First-principles data

Task: estimate the DFT-LDA result for a sheet of Ga4TeSe2S.
Answer: avg. NN distance r<sub>NN</sub> 2.416 Å, vertical distance between the top and bottom atoms 4.963 Å, a-axis lattice constant 3.756 Å, lattice parameter b 6.467 Å and ⟨d<sub>NN</sub>⟩ (Ga site, 4-fold coordination) 2.451 Å

Q: What does DFT (PBEsol) give for 2H-SiGe (+2.4% biaxial strain in the (10-10) plane, other dimensions held)?
A: The avg. NN distance r<sub>NN</sub> is 2.424 Å, the min. Si–1NN distance is 2.424 Å and the distance from silicon to the furthest atom in its first coordination sphere is 2.469 Å.

Q: What does DFT (PBEsol) give for Mg<sub>3</sub>Sb<sub>2</sub>P<sub>4</sub> (P-43m) (+3.6% biaxial strain in the (001) plane, other dimensions held)?
A: The avg. NN distance r<sub>NN</sub> is 2.683 Å, the min. Sb–1NN distance is 2.662 Å and the distance from antimony to the furthest atom in its first coordination sphere is 2.755 Å.

Q: What does DFT (PBEsol) give for Fe<sub>2</sub>KAs<sub>2</sub> (I4/mmm) (+1% uniaxial strain along [100], other dimensions held)?
A: The avg. NN distance r<sub>NN</sub> is 2.515 Å, the min. K–1NN distance is 3.351 Å and the distance from potassium to the furthest atom in its first coordination sphere is 3.941 Å.